Calculated properties

Within r²SCAN with semicore states, an O atom (bonded to 3 In and 1 Zn at 2.03 to 2.34 Å) in amorphous In-Ga-Zn oxide (In:Ga:Zn = 2:3:1) (defect-free, quenched sample 7) (remark: such values missed their lab check; a learned potential made the glass) is found to have a ¹⁷O C_Q of 3.18 MHz.
Within rev-vdW-DF2, the band of the Si-O stretch of OH bonded to Si (mixed with the bend of OH bonded to Si; motion of the slab's own bonds; 7 modes per cell) at the reacting site after the step O-MoOCl3* + NH3 → O-MoOCl2(NH2)* + HCl (earlier: MoOCl4 binds at O-H and loses Cl as HCl) on (101)-oriented alpha-cristobalite SiO2 with 4.9 Q3 Si-OH surface sites per nm² (in-plane cell area of 1.6 nm²) (remark: such values missed their lab check in r2SCAN+rVV10; the product may have lower forms) is found to have a harmonic band position averaged over modes with intensities as weights of 881 1/cm.
Within PBEsol on HSE06 geometries, the B_Al–Zr_Al center in w-aluminum nitride (charge -1, spin 1, about Cs symmetry, nucleus: Zr with 5 N at 2.13 to 2.60 Å, part of the defect and with the most spin) (remark: not checked against measurements; sensitive to the k-mesh) is found to have a quadrupole interaction constant eQV_zz/h for zirconium-91 of 21.9 MHz.
A C atom (in C9H24HfN3; bonded to 3 H and N; one of 3 alike) of the adsorbed product of the step O-H* + Hf(NEtMe)4 → O-Hf(NEtMe)3* + HNEtMe on hydroxylated monoclinic HfO2(-111), with 2.3 terminal OH and 2.3 bridging OH per nm² (coverage 0.76 per nm²) was studied in PBEsol ΔSCF on r²SCAN+rVV10 geometries (remark: not checked against measurements; the product may have lower forms), where its C 1s binding-energy shift relative to gas-phase Hf(NEtMe)4 (C bonded to 3 H and N), averaged over 4 atoms of this kind equals -0.12 eV.
Within LC-ωPBE-D3(BJ)/SMD//B3LYP-D4, acid-mediated (H3O⁺) hydrolytic rupture of the Ge–O bond in the oxidized-SiGe model compound Ge(OH)3-OSiH3 in water (no added explicit water, 1 mol L⁻¹ etchant, associative reaction path) (remark: this method missed its lab check; with so few waters the barrier may be far off) is found to have a maximum Gibbs energy rise from the reactants or any minimum to a later transition state at 25 °C of 60.7 kJ mol⁻¹ and a log₁₀(k_TST/s⁻¹) per bond (25 °C, [etchant] = 1 M) of 2.2.
Within binary-encounter-Bethe (BEB) theory on G0W0 levels//ωB97X-D3(BJ), gaseous GaCl(OiPr) (name: chloro(isopropoxo)gallium) (remark: not checked against measurements) is found to have a total electron-impact ionization cross section Q_ion(10 eV) of 0.118 Å², a total electron-impact ionization cross section Q_ion(12 eV) of 0.546 Å², a total electron-impact ionization cross section Q_ion(15 eV) of 2.29 Å², a total electron-impact ionization cross section Q_ion(20 eV) of 6.06 Å², a total electron-impact ionization cross section Q_ion(30 eV) of 11.3 Å² and a total electron-impact ionization cross section Q_ion(50 eV) of 15.7 Å².
Within DD-r²SCAN, a vacancy of La in rhombohedral LaAlO3 (R-3c) (net spin 4 μB at charge +1 and 3 μB at charge 0) (remark: the spin is unsure) is found to have a mass-weighted displacement ΔQ between charge states +1 and 0 of 3.02 amu^½ Å and a max. atomic displacement, +1/0 of 0.22 Å.
Within harmonic transition-state theory on r²SCAN+rVV10//rev-vdW-DF2, the reaction SiH4* → SiH3* + H* on Si-terminated tetragonal MoSi2(112) precovered with 2.4 (CH3)3CN per nm² (1.65 nm² cell) (remark: the same calculation in rev-vdW-DF2 missed its lab check on clean surfaces' barriers) is found to have a log10 of the forward rate constant in s⁻¹ at 200 °C of 0.8, a log10 of the forward rate constant in s⁻¹ at 300 °C of 2.5, a log10 of the forward rate constant in s⁻¹ at 400 °C of 3.7, a log10 of the reverse rate constant in s⁻¹ at 300 °C, per site at unit coverages of -3.9 and a log10(reaction probability per collision from the gas) at 300 °C, site blocking by the layer ignored of -9.3.
An ordered monolayer of the carboxylic acid C9H18O2 (R-COOH → RCOO* + H*, R = octyl, H* on a surface anion) on bare hex-La2O3(0001) (molecular coverage 4.99 nm⁻², 2 per periodic cell) was studied in rev-vdW-DF2 (remark: includes a rearrangement of the surface), where its number of tail bonds in the gauche conformation equals 0 per cell, its number of adsorbate–surface bonds averaged over the molecules equals 4 per molecule and its average O(molecule)–La(surface) bond distance equals 2.70 Å.
The etch step (*Ge)2Ge(OH)2 + HF(g) → (*Ge)GeF(OH)2 + *GeH (HF breaking the Ge-Ge back bond; once the site has reacted with 1 H2O) on H-terminated Ge(100)-(2×1) (one H per dimer atom) (simulation cell of 1.28 nm²) was studied in RPBE//r²SCAN+rVV10 (remark: not checked against measurements), where its ΔE_ads prior to reaction (< 0 when bound) equals -0.20 eV and its product energy relative to the separated reactants equals 0.26 eV.
Within r²SCAN-D4/SMD//B3LYP-D4, aqueous-phase scission of the indium–oxygen bond in In(OH)2(H2O)-OIn(OH)2(H2O) (a molecular model for In2O3) by H3PO4 (3 added explicit waters, c(etchant) = 1 mol/L, via initial addition of the new group to the metal) (remark: this method missed its lab check; the metal has fewer neighbors than in many solids, so may react far more easily than its film; the metal may hold too few waters; ωB97M-V's barriers on metals are below measured ones; forms with a further bridge, which can be much lower, were left out) is found to have a maximum Gibbs energy rise from the reactants or any minimum to a later transition state at 25 °C of 44.3 kJ mol⁻¹ and a log₁₀(k_TST/s⁻¹) per bond (25 °C, [etchant] = 1 M) of 5.0.
Within r²SCAN+rVV10, a shorted FeCAP made of (001)-oriented Pca21 HfO2 and Rh(110) electrodes (8 cation planes thick, fcc Rh strained to fit the film, abrupt single-domain model, polarization counted from cubic fluorite, polarized from bottom to top, with one O moved from the film's outermost layer into the electrode at the bottom interface, one per 79 Å², neutral cell, planes counted from the interface that the polarization points away from) (remark: not checked against measurements) is found to have an avg. cation Bader charge, cation plane no. 1 of 2.54 e, an avg. cation Bader charge, cation plane no. 2 of 2.65 e, an avg. cation Bader charge, cation plane no. 3 of 2.65 e, an avg. cation Bader charge, cation plane no. 4 of 2.65 e, an avg. cation Bader charge, cation plane no. 5 of 2.66 e and an avg. cation Bader charge, cation plane no. 6 of 2.66 e.
Within HSE, N on O's site next to a vacancy of Y in cubic Y2O3 (Ia-3) (charge -1, spin 1/2, on the Y site with 6 O at a mean 2.28 Å, about C1 symmetry, nucleus: Y with 5 O at 2.21 to 2.34 Å and 1 N at 2.55 Å, 2.55 Å from the atom with the most spin) (remark: this charge is never the stable one; the isotropic part lacks core polarization) is found to have a smallest-magnitude principal component of A(⁸⁹Y) of 4.99 MHz, an intermediate-magnitude principal value of the ⁸⁹Y hyperfine tensor of 6.03 MHz and an yttrium-89 principal hyperfine coupling of greatest magnitude of 6.51 MHz.
Within r²SCAN, the Zr_Ga–H_i center in monoclinic gallium(III) oxide (charge 0, on the Ga site with 6 O at 1.94 to 2.07 Å, atom: Zr with 1 H at 2.03 Å and 6 O at 2.05 to 2.29 Å, part of the defect) is found to have a net Bader charge on Zr in the ground state of 2.59 e.
Within BEEF-vdW on rev-vdW-DF2 geometries, an ordered monolayer of the phosphonic acid C4H11O3P (R-PO(OH)2 → RPO3H* + H*, R = butyl, H* on a surface anion) on clean GaN(10-10) surface (remark: this kind of calculation missed its lab check; at one density or more, protons moved, so the layer isn't quite the equation's product) is found to have a surface coverage that minimizes the energy per molecule (out of 2.43, 3.04 and 4.06) of 3.04 molecules/nm².
Within ωB97M-V//ωB97X-D3(BJ), the gas-phase dissociative ionization e⁻ + Zr(NHMe)(NMe2)3 → Zr(NMe2)3⁺ + NHMe + 2 e⁻ (remark: not checked against measurements) is found to have a thermochemical onset at 0 K of 9.17 eV.